DFT results

EAM (force field) predicts that WMo6 (Fmmm) (+2.25% biaxial strain parallel to (001), zero out-of-plane strain) has an E_strain of 28.98 meV per atom and a mean in-plane stress σ∥ (positive = tensile) of 12.42 GPa.